Calculated properties

Q: What does PBEsol+DMFT give for tetragonal Co₄Ag (I4/m) (on the lattice of IrCo4)?
A: The largest lasting moment of a d shell in the paramagnet is 0.849 μB, the largest instantaneous moment of a d shell is 1.613 μB and the mass enhancement of the quasiparticles is 2.415.

Q: What does HSEsol give for monoclinic Mn₂NbTe₆ (C2/m) (-1.6% biaxial strain in the (010) plane)?
A: The net magnetic moment is 0.68 μB/atom.

Task: estimate the r²SCAN result for M-niobia (I4/mmm) (+2% uniaxial strain along [110]).
Answer: mean electron effective mass 0.60 m_e
When unstrained Nb2O5 (phase not stated) is measured, the electron mass is 3 m_e (density-of-states).

Q: What does DFT-LDA give for trigonal Pt₂VSe₅Te (P3m1) (remark: doubtful: it includes the strain energy of another functional's geometry)?
A: The formation energy is -0.35 eV/atom.

Q: What does GGA-PBEsol give for tetragonal Ga₅FeTa (P4/mmm) (-2.25% biaxial strain in the (001) plane) (remark: doubtful: the k-mesh, or the interpolation on it, may be too coarse)?
A: The density of states within about 0.2 eV of the Fermi level is 0.446 states/eV per atom.

Q: What does BEEF-vdW give for monoclinic SnIrSe₄ (P2/m)?
A: The volume is 23.8 Å³/atom.

Q: What does TASK give for tetragonal InPt₄La₂Si₃ (P4̄m2) (remark: doubtful)?
A: The density of states within about 0.2 eV of the Fermi level is 0.411 states/eV per atom.

Task: estimate the PET-OMat-S (machine-learned potential) result for monoclinic Al₃Cu₆Eu₂Ba (C2/m) (+3.6% biaxial strain in the (010) plane, other dimensions held).
Answer: energy relative to the unstrained cell 18.76 meV/atom and mean in-plane stress, positive in tension 3.593 GPa